| formula | symmetry | theory | result |
|---|---|---|---|
| orthorhombic Fe2CoAl | Immm | r2SCAN, with independent particles | extinction coefficient k of the film at 193 nm 1.67; film RI at 193 nm 1.95 |
| monoclinic Bi5Ir2O12 | C2/m | r2SCAN, with independent particles | extinction coefficient k of the film at 193 nm 1.55; film RI at 193 nm 2.36 |
| trigonal SnSb2Te3 | P-3m1 | r2SCAN+rVV10, with independent particles | extinction coefficient k of the film at 193 nm 1.53; film RI at 193 nm 1.18 |
| orthorhombic Sr4GaSn3 | Pmm2 | r2SCAN, with independent particles | extinction coefficient k of the film at 193 nm 1.72; film RI at 193 nm 1.03 |
| LaCu2O4 | C2/c | r2SCAN+U with the gap of HSE06, with independent particles | extinction coefficient k of the film at 193 nm 0.53; film RI at 193 nm 1.82 |
| tetragonal Hf3GeO8 | I-42m | r2SCAN with the gap of HSE06, with independent particles | extinction coefficient k of the film at 193 nm 0.02; film RI at 193 nm 2.63 |
| monoclinic NbW2Mo8 | C2/m | r2SCAN, with independent particles | extinction coefficient k of the film at 193 nm 3.30; film RI at 193 nm 1.04; thickness needed to block 193 nm light to OD 3 33 nm |
| LiCa2CuN2 | P42/mnm | r2SCAN+rVV10 with the gap of HSE06, with independent particles | extinction coefficient k of the film at 193 nm 1.50; film RI at 193 nm 1.63 |
| fcc copper | - | r2SCAN+rVV10, with independent particles | extinction coefficient k of the film at 193 nm 1.65; film RI at 193 nm 1.06 |
| monoclinic FeV2O6 | C2/m | r2SCAN+U with the gap of HSE06, with independent particles | extinction coefficient k of the film at 193 nm 1.30; film RI at 193 nm 2.26 |
| α-copper(II) orthovanadate | - | r2SCAN+U with the gap of HSE06, with independent particles | extinction coefficient k of the film at 193 nm 0.94; film RI at 193 nm 2.37 |
| rhombohedral LiSb2Te4 | R-3m | r2SCAN+rVV10, with independent particles | extinction coefficient k of the film at 193 nm 1.28; film RI at 193 nm 0.93 |
| monoclinic Ba2PbBiO6 | C2/m | r2SCAN, with independent particles | extinction coefficient k of the film at 193 nm 0.65; film RI at 193 nm 1.98; thickness needed to block 193 nm light to OD 3 161 nm |
| tetragonal YAu2Zn9 | I41/amd | r2SCAN, with independent particles | extinction coefficient k of the film at 193 nm 1.79; film RI at 193 nm 0.67; thickness needed to block 193 nm light to OD 3 65 nm |
| hexagonal AgVS2 | P63/mmc | r2SCAN, with independent particles | extinction coefficient k of the film at 193 nm 1.77; film RI at 193 nm 1.19 |
| tetragonal BaPd2O4 | I41/a | r2SCAN, with independent particles | extinction coefficient k of the film at 193 nm 0.92; film RI at 193 nm 1.83; thickness needed to block 193 nm light to OD 3 116 nm |